Simulation summary

compound; space group; case; theory; remark; principal ²⁹Si hyperfine value (smallest in size) [MHz]; principal ²⁹Si hyperfine value (middle in size) [MHz]; principal ²⁹Si hyperfine value (largest in size) [MHz]
β-Si3N4; P63/m; Hf on Si's site next to Hf on Si's site, charge -1, spin 1/2, about C1 symmetry, nucleus: Si with 4 N at 1.67 to 1.76 Å, 2.99 Å from the atom with the most spin; HSE06 hybrid DFT; the isotropic part lacks core polarization; -10.7; -11.1; -12.1
diamond cubic Si; Fd-3m; Au on Si's site next to interstitial Cr, charge 0, spin 3/2, about C3v symmetry, nucleus: Si with 4 Si at 2.36 Å, 6.07 Å from the atom with the most spin, mean of 6 alike; HSE06 hybrid DFT; "may be spin-contaminated; sensitive to the k-mesh; the isotropic part lacks core polarization"; 5.11; 5.39; 8.41
4H-SiC; P63mc; F on C's site next to Si on C's site, 4H polytype, charge 0, spin 1/2, on the quasi-cubic site of C and the quasi-cubic site of C, about C1 symmetry, nucleus: Si with 4 C at 1.85 to 1.90 Å, 2.97 Å from the atom with the most spin; HSE06 hybrid DFT; the isotropic part lacks core polarization; -23.1; -23.7; -26.6
α-quartz SiO2; P3221; As on Si's site next to S on O's site, charge 0, spin 1/2, about C1 symmetry, nucleus: Si with 4 O at 1.61 to 1.62 Å, 3.96 Å from the atom with the most spin; HSE06 hybrid DFT; the isotropic part lacks core polarization; -10.8; -10.9; -13.2
AlN (aluminium nitride); -; Zn-Si pair (Zn_Al–Si_Al), charge +1, spin 1/2, about C1 symmetry, nucleus: Si with 4 N at 1.74 to 1.79 Å, part of the defect, 3.76 Å from the atom with the most spin; HSE06 hybrid DFT; the isotropic part lacks core polarization; 0.98; 1.61; 1.70